[HSE06 hybrid DFT] InAu2SbBi2, (11-20) film, about 9 Å thick (on the ordered crystal's own axes), with Al for the outermost In: workfunction = 4.2 eV
[r²SCAN+D3(BJ)] SnTiSe2Te2 (P2/m), 2D sheet, 2-layer stack: workfunction = 5.5 eV
[SOGGA] NpOSe(100) surface (P4/nmm), thickness t = 9.5 Å (remark: doubtful): workfunction = 4.4 eV
[GGA-PBEsol] FeMn3Hf2, (10-10)-oriented film, around 12 Å in thickness, indices relative to the ordered structure's axes, outermost Mn exchanged for Cr (remark: doubtful): workfunction = 3.7 eV